{"compound": "β-Si3N4(0001) with 6.0 F and 6.0 NH per nm²", "system": "recoil ejection of NH from the surface, 12.06 eV center-of-mass recoil of NH along the outward normal, with its N atom 1.32 Å below the highest atom and 2 N-Si bonds to the substrate, cell area 1.50 nm², T = 0 K, one trajectory", "method": "r2SCAN molecular dynamics", "sum of the sphere-projected local magnetic moments on the NH at 65.06 fs [Bohr magnetons]": 1.24, "sum of the sphere-projected local magnetic moments on the NH at 84.9 fs [Bohr magnetons]": 1.26, "sum of the sphere-projected local magnetic moments on the NH at 105.01 fs [Bohr magnetons]": 1.27}